Calculated properties

- CrFe4Ir in F-43m, Rh substituting for Ir, 1 in 4: HSE06 hybrid DFT substitution energy -0.03 eV
- YZnGeN3 in Cc, neutral Zn vacancy, 36-atom cell: HSE06 hybrid DFT calculated widest gap near the Fermi level 1.557 eV, calculated gap between filled and empty levels 1.517 eV, net spin moment of the cell 2 μB, largest spin moment on one atom 0.637 μB
- Cd3MgSSe3 in Cm: SOGGA11-X calculated widest gap near the Fermi level 3.776 eV, calculated gap between filled and empty levels 3.776 eV
- Pd2AsTe in P-6m2, (11-20) surface, 7.9 Å film: MGGAC density of states within about 0.2 eV of the Fermi level 0.459 states/eV per atom
- NbS2Se6W3 in Imm2, neutral Se-on-S antisite (Se_S), 24-atom supercell: rVV10 density of states within about 0.4 eV of the Fermi level 0.369 states/eV per atom
- As4CdIn2Sn in I-42m, substitutional Ga impurity at the Sn site (Ga_Sn), 1 out of 4: r2SCAN meta-GGA lattice constant a 6.080 Å, lattice constant c 12.12 Å, mean distance from the doped site to its 4 nearest neighbours 2.474 Å, change in volume per atom -1.623 %
- AlInPd2 (110) in P4/mmm, 17.3 Å thick film: HSE06 hybrid DFT calculated band gap 0.00 eV
- AsPd4Sn3Sr2 in P-4m2, substitutional Au impurity at the Pd site (Au_Pd) (site 3 of 3), 1 out of 16: vdW-DF-cx (remark: doubtful: it includes the strain energy of another functional's geometry) substitution energy 0.45 eV